Computed values

thermal ALD cycle ScI3 → purge → Al(CH3)2Cl → purge → H2 → purge for Al3Sc on the Al/Sc-terminated (111) surface of Al3Sc, doses: 10 Pa for 2 s then 100 Pa for 10 s then 100 Pa for 10 s, with 5 s purges
functional: a mean-field microkinetic model on r2SCAN+rVV10//rev-vdW-DF2 (worse than guessing on published processes)
remark: this model missed its lab check; saturation is unsure, as dense layers rebuild the surface; the cycles deposit an excess of the co-reactant's metal, off the film's composition, with solid C favoured; the co-reactant alone keeps depositing its own metal
net Al growth per cycle (400 °C): 380 atoms/nm²
net Sc growth per cycle (400 °C): 0.27 atoms/nm²

thermal ALD of Al3Ti on Al-terminated Al3Ti(110) from TiF4, then AlH3(N(CH3)3), doses: 10 Pa for 2 s then 100 Pa for 10 s, with 5 s purges
functional: a mean-field microkinetic model on rev-vdW-DF2 (worse than guessing on published processes)
remark: this model missed its lab check; some by-products' volatility is assumed; saturation is unsure, as dense layers rebuild the surface; the cycles deposit an excess of the co-reactant's metal, off the film's composition, with solid AlN favoured; the co-reactant alone keeps depositing its own metal; the outcome rests on a by-product's vapour pressure, which is very unsure
net Al growth per cycle (300 °C): 1.2e+07 atoms/nm²
net Ti growth per cycle (300 °C): 4.8 atoms/nm²

thermal atomic layer deposition of TiAl on the Al-terminated (110) surface of γ-TiAl with a TiF4/Al(CH3)3/H2 pulse sequence, doses: 10 Pa for 2 s then 100 Pa for 10 s then 100 Pa for 10 s, with 5 s purges
functional: a mean-field microkinetic model on rev-vdW-DF2 (worse than guessing on published processes)
remark: this model missed its lab check; saturation is unsure, as dense layers rebuild the surface; no growth of TiAl, with solid TiC favoured; that may be false, as this functional puts deposition too far uphill; not yet steady
net Al growth per cycle (100 °C): -0.023 atoms/nm²
net Ti growth per cycle (100 °C): 0.019 atoms/nm²

thermally driven ALD of RuAl on (100)-oriented, Al-terminated RuAl with the pulse sequence Ru(CO)5 → AlH3(N(CH3)3), doses: 10 Pa for 2 s then 100 Pa for 10 s, with 5 s purges
functional: a mean-field microkinetic model on RPBE//rev-vdW-DF2 (worse than guessing on published processes)
remark: this model missed its lab check; growth from the precursor alone may be false; the model has no sink for the precursor's carbon, so any that stays limits growth; some by-products' volatility is assumed; no growth of RuAl, with solid C favoured; that may be false, as this functional puts deposition too far uphill; not yet steady
net Al growth per cycle (100 °C): 0.00 atoms/nm²
net Ru growth per cycle (100 °C): 0.00 atoms/nm²